Within r2SCAN, Ca2MgPt2Sn3 in Cm, #8 is found to have a calculated bandgap of 0.00 eV.
Within HSE06, Cr2IrTe6 in C2/m, #12 is found to have a calculated bandgap of 0.00 eV.
C18H20N4 in P-1, #2 was studied in HSE06, where its calculated bandgap equals 4.17 eV.
Within GW (G₀W₀@r2SCAN), Mg4P6N12S in I-43m, #217 is found to have a calculated bandgap of 7.12 eV.
Within HSE06, MnSn3S6 in P21/m, #11 is found to have a calculated bandgap of 1.21 eV.
Within r2SCAN, Ca6HfS8 in Fm-3m, #225 is found to have a calculated bandgap of 2.68 eV.
Within HSE06, Rb3AcNp2S6 in C2/m is found to have a calculated bandgap of 1.71 eV.
Nd3Ni13B2 in P6/mmm, #191 was studied in r2SCAN (remark: 4f levels left out), where its calculated bandgap equals 0.00 eV.
Within HSE06, Ba4RhAsBr2 in P2/m, #10 is found to have a calculated bandgap of 1.21 eV.
Within HSE06, Nb2(PO4)3 in C2/c, #15 is found to have a calculated bandgap of 0.00 eV.
Within r2SCAN, YPTe in Pnma, #62 is found to have a calculated bandgap of 0.00 eV.
FeP4O11 in P21/c, #14 was studied in r2SCAN+U, where its calculated bandgap equals 3.34 eV.
TaMoCo4 in F-43m, #216 was studied in r2SCAN, where its calculated bandgap equals 0.00 eV.
La5C2Br9 in Pnma was studied in r2SCAN+rVV10, where its calculated bandgap equals 1.95 eV.
CoHfBr6 in P-31c, #163 was studied in HSE06, where its calculated bandgap equals 3.60 eV.
IrSF in R3m, #160 was studied in r2SCAN+rVV10, where its calculated bandgap equals 1.47 eV.
Within HSE06, CoPaO4 in P4/nbm, #125 is found to have a calculated bandgap of 2.86 eV.
FrFeP in C2/m, #12 was studied in HSE06, where its calculated bandgap equals 0.00 eV.
Ta3W3B4 in Amm2 was studied in r2SCAN, where its calculated bandgap equals 0.00 eV.
Li2RaSe2 in I4/mmm, #139 was studied in HSE06, where its calculated bandgap equals 2.84 eV.
Within HSE06, BiInS2 in P21/m, #11 is found to have a calculated bandgap of 0.23 eV.
Na2SnF4 in C2/c, #15 was studied in HSE06, where its calculated bandgap equals 5.37 eV.
CoIn2Te4 in I-42m, #121 was studied in HSE06, where its calculated bandgap equals 1.49 eV.
Ca2Pd4BiSb3 in P-4m2 was studied in HSE06, where its calculated bandgap equals 0.00 eV.
K2Sc2As2O in I4/mmm was studied in HSE06, where its calculated bandgap equals 0.60 eV.
RbCuMoCl6 in C2, #5 was studied in r2SCAN+U+rVV10, where its calculated bandgap equals 0.85 eV.
Y3Pt2AgIn3 in P-62m was studied in r2SCAN, where its calculated bandgap equals 0.00 eV.
Ca5AuIn4 in P4/mmm, #123 was studied in r2SCAN, where its calculated bandgap equals 0.00 eV.
Within HSE06, CsNpSe2F in P21/m, #11 is found to have a calculated bandgap of 2.16 eV.
Cs2KV2F7 in I4/mmm, #139 was studied in HSE06, where its calculated bandgap equals 3.63 eV.
Rb2NaRh3F12 in R-3m was studied in HSE06, where its calculated bandgap equals 3.39 eV.
Within HSE06, Nb3SeBr7 in P3m1, #156 is found to have a calculated bandgap of 1.56 eV.